Computed values

r²SCAN ΔSCF on r²SCAN+rVV10 geometries gives a surface Al atom (bonded to 3 O, and to N of the adsorbate; 0.3 Å above the adsorbate-free surface's top heavy atom; one of 2 alike) beside intact adsorbed SiMe2(NMe2)2 on pristine α-Al2O3(0001) (coverage 0.73 per nm²) (remark: its lab check passed, but had no case like this; at best metastable, as a reacted form is lower) an EB(Al 2p3/2) − EB(substrate Al 2p3/2) of -0.40 eV, an initial-state component of the Al 2p3/2 binding energy shift with respect to the substrate line of -0.63 eV and an Al 2p3/2 XPS shift due to final-state effects, measured from the substrate's own peak of 0.23 eV.